Simulation summary

erbium-doped HfO2 in the polar Pca2_1 phase, Er on 6.25% of cation sites with compensating V_O on 1.56% of O sites, Hf30Er2O63 SQS supercell, one configuration, matched to the polar phase's (001) plane at -2% biaxial strain, own lowest-energy orientation
functional: r²SCAN+rVV10
V/N_cation: 33.36 Å^3
half the trace of the in-plane stress tensor (tensile positive): -1.1 GPa

CCCC(CF2)O* → CCCC(CF)O* + F* on θ-CuAl2(101) (Al/Cu-terminated)
functional: rev-vdW-DF2
remark: not checked against measurements; the surface itself rearranges
reaction energy at infinite separation of the adsorbed species: -1.56 eV

La2Si2O7 glass, reaction La-O + HCl → La-Cl + H-O of one molecule with one La-O bond, at one 2.16 Å bond selected for low product energy, attacked La coordinated by 6 O, leaving O by 3 La, La–O–La angles of 127° and 138° to the breaking bond
functional: r²SCAN on r²SCAN+rVV10 geometries
remark: the same calculation in r2SCAN+rVV10 missed its lab check on reaction energies; a learned potential made the glass; other bonds change too; the search is unsure in glasses with a metal; the molecule falls apart with no barrier; the attacked bond doesn't fully break
reaction energy relative to the gas-phase molecule and the pristine glass (negative = exothermic): -1.58 eV

monoclinic HfO2, lanthanum substituting for hafnium neighboring zirconium substituting for hafnium, charge 0, spin 1/2, about C1 symmetry, nucleus: Hf with 7 O at 2.02 to 2.29 Å, 3.89 Å from the atom with the most spin
functional: PBEsol on HSE06 geometries
Voronoi atomic spin population ρ: 0.006 electrons

the reaction MoH2Cp2* → MoH2(cyclo[CCHCHCHCH])(Cp)* + H* on Mo/Si-terminated tetragonal MoSi2(110)
functional: RPBE//rev-vdW-DF2
transition-state energy relative to the adsorbed reactant: 0.61 eV
ETS relative to the gas-phase reactant: -0.18 eV

zircon (O4SiZr), fluorine substituting for oxygen neighboring a zirconium vacancy, charge 0, spin 1/2, about C1 symmetry, nucleus: O with 1 Si at 1.61 Å and 2 Zr at 2.15 to 2.28 Å, 2.72 Å from the atom with the most spin
functional: HSE06
remark: this charge is never the stable one
¹⁷O principal hyperfine coupling constant (smallest in magnitude): 2.95 MHz
¹⁷O A-tensor eigenvalue of intermediate magnitude: 3.13 MHz
¹⁷O principal hyperfine coupling constant (largest in magnitude): -11.4 MHz
core-polarisation term of the isotropic ¹⁷O HFCC: 3.76 MHz

bare RuAl(110) surface, ordered monolayer of the phosphonic acid C8H19O3P (R-PO(OH)2 → RPO3* + H2, R = octyl), 3.19 molecules/nm², 2 per cell
functional: rev-vdW-DF2
remark: r2SCAN+rVV10's magnetism here may be an artefact; the molecules pull a cation off the surface, and may etch it
n(gauche) for the tail bonds: 0 per cell
average number of bonds to the surface: 3.5 per molecule
mean molecule–substrate oxygen–aluminum bond distance: 1.83 angstrom
O(molecule)–Ru(surface) bond length: 2.24 angstrom

gas-phase protolysis MnCp2 + HCl → MnCpCl + CpH
functional: transition-state theory with Eckart tunneling on PW6B95-D3(BJ)//ωB97X-D3(BJ)
remark: the same calculation in ωB97M-V missed its lab check on rates; a ground state's spin is unsure; a lower saddle may exist
log10(k∞/cm³ molecule⁻¹ s⁻¹) at 100 °C: -14.5
log10(k∞/cm³ molecule⁻¹ s⁻¹) at 200 °C: -14.2
log10(k∞/cm³ molecule⁻¹ s⁻¹) at 300 °C: -13.9
log10(k∞/cm³ molecule⁻¹ s⁻¹) at 400 °C: -13.7

clean Al(111) single-crystal surface, ordered monolayer of the thiol C7H8S (R-SH → RS* + ½ H2, R = benzyl), 3.63 molecules/nm², 1 per cell
functional: rev-vdW-DF2
average number of bonds to the surface: 2 per molecule
mean molecule–substrate sulfur–aluminum bond distance: 2.44 angstrom

the aqueous cleavage of the Si-N bond of Si(SiH3)3-NHSiH3 (a cluster model of silicon-rich nitride) by H3PO4, 3 further explicit waters, etchant at 1 mol/L, direct path with no adduct
functional: PBE0-D3(BJ)/SMD//B3LYP-D4
remark: this method missed its lab check
free energy of the pre-reaction complex with respect to the isolated reactants at 25 °C: 19.6 kJ/mol
relative free energy of the product complex (PC) at 25 °C, with the sum of the isolated reactants set to zero: -27.6 kJ/mol

gallium zinc oxide (amorphous, 2 Ga per 1 Zn), Ga atom (bonded to 4 O; 3.36 Å from the defect) at an O vacancy holding one H (charge +1; as H on metal; the missing O was bonded to 2 Ga and 1 Zn; nearest metals Ga at 2.1 Å, Zn at 2.4 Å, Ga at 2.5 Å, Ga at 2.6 Å and Zn at 3.2 Å)
functional: HSE06 on r²SCAN geometries
remark: such values missed their lab check; a learned potential made the glass
⁷¹Ga quadrupolar coupling constant C_Q: -14.9 MHz

molybdenite (MoS2) (space group No. 194), chlorine substituting for sulfur neighboring nitrogen substituting for sulfur, 2H polytype, experimental lattice constants, charge state 0
functional: r²SCAN
remark: such values missed their lab check, which had only other elements
Mo 3d core-electron binding energy shift ΔCEBE referenced to defect-free bulk (initial-state model, mean of 3 atoms at a distance of 1.8 Å from the defect centre): 0.27 eV
S 2p core-electron binding energy shift ΔCEBE referenced to defect-free bulk (initial-state model, mean of 5 atoms at a distance of 3.4 Å from the defect centre): 0.01 eV
S 2p core-electron binding energy shift ΔCEBE referenced to defect-free bulk (initial-state model, mean of 6 atoms at a distance of 3.7 Å from the defect centre): 0.01 eV
Mo 3d core-electron binding energy shift ΔCEBE referenced to defect-free bulk (initial-state model, mean of 5 atoms at a distance of 4.9 Å from the defect centre): -0.04 eV

aluminum nitride AlN, silicon substituting for aluminum neighboring zirconium substituting for aluminum, lowest-energy configuration for each charge state
functional: HSE06
remark: not checked against measurements
Fermi level above EV at which the stable charge state changes between +1 and 0, for a hydrostatic volume change of -1.5%: 4.727 eV
Fermi level above EV at which the stable charge state changes between +1 and 0, for a hydrostatic volume change of +1.5%: 4.688 eV
thermodynamic transition level ε(+1/0) relative to the valence band maximum under -2% biaxial strain in the (001) plane: 4.915 eV
thermodynamic transition level ε(+1/0) relative to the valence band maximum under +2% biaxial strain in the (001) plane: 4.494 eV
defect level E(+1/0) − Ev in the most stable orientation, uniaxially stressed along [100] to -1% strain: 4.759 eV
defect level E(+1/0) − Ev in the most stable orientation, uniaxially stressed along [100] to +1% strain: 4.675 eV

the gas-phase protolysis VCl4 + N2H4 → V(NH2NH)Cl3 + HCl
functional: PBE0-D3(BJ)//ωB97X-D3(BJ)
remark: the same calculation in ωB97M-V missed its lab check on transition metals' reaction enthalpies
molar reaction enthalpy ΔrH at T = 298 K: -26.8 kJ/mol

amorphous InGaZnO_x (In/Ga/Zn molar ratio 1/3/6), Zn atom (with a share of the trapped electrons; neighbours O at 1.98, 2.04 and 2.18 Å; nearest metal Ga at 2.61 Å; 1.67 Å from the defect) at an O vacancy (charge 0; the missing O was bonded to 1 Ga and 3 Zn; nearest metals Ga at 1.6 Å, Zn at 1.7 Å, Zn at 1.8 Å, Zn at 2.7 Å and Zn at 3.0 Å)
functional: LAK on r²SCAN geometries
remark: such values missed their lab check; a learned potential made the glass
⁶⁷Zn NQCC (C_Q): 18.1 MHz
asymmetry parameter of the nuclear quadrupole interaction: 0.67

clean Rh(111) single-crystal surface, ordered monolayer of the thiol C11H22S (R-SH → RS* + ½ H2, R = undec-10-enyl), 4.02 molecules/nm², 1 per cell
functional: BEEF-vdW on rev-vdW-DF2 geometries
remark: this kind of calculation missed its lab check; such changes were mostly too negative
ΔΦ: -1.15 eV

[WO2(H2SiO4)(H3SiO4)(OH)(H2O)]²⁻(aq), distorted octahedral, singlet, ligand bound by 2 O, protonated at O ×5; ligand, in any protonation state: silicate
functional: ωB97M-V/SMD//B3LYP-D4 with no outer waters
lowest Wiberg bond order from W to the ligand's O: 0.42
maximal Wiberg bond index from W to a ligand O atom: 0.72
WBI_min(W–O_oxo): 1.57
highest Wiberg bond index between tungsten and an oxo oxygen: 1.59
W-OH bond order (Wiberg): 0.71
Wiberg index of the tungsten–water bond: 0.17

reaction CH3OH* + Br* → CH3O* + HBr* on Mo(321) precovered with 6.3 Br per nm², slab cell with a surface area of 1.11 nm²
functional: rev-vdW-DF2
O-H bond length in the transition state (breaking bond): 1.15 angstrom
H-Br bond length in the transition state (forming bond): 1.76 angstrom
abs(ν_imag) at the TS, rigid slab: 45 cm^-1
Bader charge on the adsorbate in the transition state (net): -0.64 e
ZPE correction to Ea,fwd: -0.09 eV

otherwise clean Ge(001)-2×1, reaction CH3* + H* → CH4(g) (recombinative desorption) at facing atoms of two dimer rows (Ge-CH3 and Sn-H), 2.56 nm² cell
functional: r²SCAN+rVV10
R(C-H) in the transition-state geometry, new bond: 1.64 angstrom
d(Ge–C) at the TS (bond cleaved): 2.43 angstrom
d(Sn–H) at the TS (bond cleaved): 1.90 angstrom
lower bound on the size of the imaginary frequency along the reaction coordinate at the TS: 1019 cm^-1

Al2S2Se quintuple layer of α-In2Se3 type (Se-Al-S-Al-S from the top), relaxation started from the polar configuration with the tetrahedral metal site below the octahedral one
functional: r²SCAN+rVV10
in-plane lattice parameter a: 3.628 angstrom

amorphous InGaZnO_x (In/Ga/Zn molar ratio 2/3/1), O atom (bonded to 3 In and 1 Ga; 2.72 Å from the defect) at interstitial H (charge +1; as a hydroxyl; nearest metals Ga at 2.5 Å, Zn at 2.6 Å, Zn at 2.8 Å, In at 2.9 Å and In at 2.9 Å)
functional: LAK on r²SCAN geometries
remark: such values missed their lab check; a learned potential made the glass
C_Q (e²qQ/h) of ¹⁷O: 0.64 MHz

antimony-doped InAs (F-43m) with a dopant concentration of 5.6×10²⁰ atoms/cm³ (3.12% of the arsenic replaced), without spin-orbit coupling, r2SCAN+rVV10 cell size and shape kept as before doping, periodically spaced neutral dopants
functional: HSE06 on r²SCAN geometries
remark: not checked against measurements
v_doped/v_undoped (conduction band velocity, supercell folding corrected, at the filling level for one electron per dopant): 1
conduction-band spectral weight after unfolding, at the energy one electron per impurity atom would reach: 97 %
Sb character of the conduction band at the Fermi level corresponding to one electron per dopant: 1.3 %
projection of the pristine host conduction band onto the atom the dopant replaces, at the Fermi energy assuming one electron per dopant: 1.2 %

indium gallium oxide (amorphous, 3 In per 1 Ga), O atom (bonded to 3 In; 2.69 Å from the defect) at interstitial H (charge -1; as H on metal; nearest metals In at 1.7 Å, In at 2.0 Å, In at 3.0 Å, In at 3.3 Å and In at 3.4 Å)
functional: LAK on r²SCAN geometries
remark: such values missed their lab check; a learned potential made the glass; usually not the lowest form at this charge
C_Q (e²qQ/h) of ¹⁷O: 4.47 MHz

gallium zinc oxide (amorphous, 1 Ga per 1 Zn), Zn atom (bonded to 4 O at 1.94 to 2.10 Å), sample 7, generated by quenching, no defect introduced
functional: r²SCAN with semicore states
remark: such values missed their lab check; a learned potential made the glass
⁶⁷Zn NQCC (C_Q): 12.1 MHz